DFT results

We ran HSE03 on a neutral La vacancy in CsLaZnTe3 (Cmcm) (36-atom cell) (remark: doubtful) and found that its total magnetization of the cell is 3 μ_B.

We ran PET-OMat-S+D3(BJ) (machine-learned potential) on a substitutional In impurity at the Pb site in rhombohedral PbSiC2 (#160) (-1% biaxial strain in the (0001) plane (indexed on the ordered cell), 1 in 7) and found that its substitutional energy is -0.88 eV.

We ran vdW-DF-cx on the hexagonal RhCo(11-20) surface (#187) (7.9 Å thin film) and found that its electron work function is 4.23 eV.

We ran DFT (PBEsol) on the tetragonal NbNiAl2(100) surface (#119) (5.7 Å thin film) and found that its electron work function is 4.29 eV.

We ran DFT (PBEsol) on orthorhombic WMo2Si6 (#21) and found that its atomic volume is 13.3 Å3/atom.

We ran DFT (PBEsol) on a neutral K vacancy in K2NiF4 (Fmmm) (28-atom cell) and found that its average outward displacement of the defect's nearest neighbors is 0.093 Å and its max. displacement of host atoms is 0.162 Å.

We ran HSE06@PBE on InGaSSe (R3m) and found that its computed band gap is 1.32 eV.

When a substitutional In impurity at the Mg site (next to 1 S and 3 Se) in trigonal Mg2Cd4S5Se (#156) (1/6 substitution) is calculated with DFT-LDA (remark: doubtful: the moment doesn't fit the electron count, so bands are partly filled on this k-mesh), the computed largest Eg near the Fermi energy is 1.024 eV and the computed energy gap between occupied and unoccupied states is 0.000 eV.

We ran DFT (PBEsol) on a substitutional Fe impurity at the Ga site (site 1 of 3) in trigonal ordered In0.5Ga0.5P (#156) (1/9 substitution) (remark: doubtful: the moment doesn't fit the electron count, so bands are partly filled on this k-mesh) and found that its total magnetization of the cell is 4.093 μ_B and its maximum atom-resolved spin moment is 3.030 μ_B.

When a 2D sheet of ordered MoTe0.5S1.5 is calculated with DFT (PBEsol), the direction-averaged hole mass mh (harmonic mean) is 0.692 mₑ.

We ran rev-vdW-DF2 on a substitutional As impurity at the S site (site 2 of 4) in rhombohedral TiMoS4 (#160) (1/16 substitution) and found that its DOS within ~0.4 eV of EF is 0.336 states/eV per atom.

We ran EAM (force field) on monoclinic TaAl4 (#12) (remark: doubtful: it relaxed to a cell whose proportions differ from the given one's by over 8%) and found that its highest zone-center phonon frequency of the computed cell is 294.9 cm^-1.

We ran DFT (PBEsol) on Y3InAs2Br6 (Fmmm) and found that its density ρ is 4.670 g/cc, its mean NN distance is 2.720 Å, its lattice constant a is 11.08 Å, its unit-cell parameter b is 11.10 Å, its c-axis lattice parameter is 11.69 Å and its average distance d_avg from Y to the 6 nearest atoms is 2.816 Å.

When a neutral P monovacancy (site 3 of 7) in monoclinic GaAl6P7 (#8) (42-site supercell, all Δμ = 0 relative to the elemental phases) is calculated with PBEsol+D3 (remark: doubtful: it includes the strain energy of another functional's geometry), the ΔEf is 3.98 eV.

When the cubic CsKSe(110) surface (#216) (8.5 Å thin film) is calculated with DFT (PBEsol), the ionization potential (IP) is 3.40 eV.

When the monoclinic In3Al2P2As3(010) surface (#8) (6.2 Å thin film) is calculated with HSE06@PBE, the computed band gap is 1.24 eV.

We ran rVV10 on a sheet of TiS3 (P21/m) (1 layer) and found that its energy of cleavage is 0.42 J m⁻².

When In3PSb2 (Imm2) is calculated with PET-OMat-S (machine-learned potential), the frequency of the lowest Γ-point optical mode (negative values denote imaginary frequencies) is 42.48 cm^-1.

We ran MACE-MPA-0 (machine-learned potential) on a substitutional B impurity at the Si site in 3C-SiC (#216) (1/27 substitution) and found that its substitutional energy is 1.52 eV.

When tetragonal ordered Hf0.5Ti0.5O2 (#119) is calculated with HSE03, the computed smallest direct gap is 3.645 eV.

We ran DFT (PBEsol) on PaSO (F-43m) and found that its DOS within ~0.2 eV of EF is 1.400 states/eV per atom and its mean Fermi speed is 1.445 10⁵ m/s.

We ran DFT (PBEsol) on a neutral interstitial Li atom in trigonal InGaAl2P4 (#156) (supercell size: 32 atoms) and found that its max. displacement of host atoms is 0.110 Å.

When monoclinic RbLaAl2As2 (#6) is calculated with DFT (PBE), the computed largest Eg near the Fermi energy is 0.241 eV and the computed energy gap between occupied and unoccupied states is 0.241 eV.

We ran TPSS on a neutral B monovacancy in trigonal GaBN2 (#156) (36-site supercell, all Δμ = 0 relative to the elemental phases) (remark: doubtful: it includes the strain energy of another functional's geometry) and found that its ΔEf is 5.83 eV.